Computed values

Task: estimate the DFT-PBEsol result for TiSiO4 (titanium orthosilicate) (Cmmm).
Answer: heat of formation -2.9 eV atom⁻¹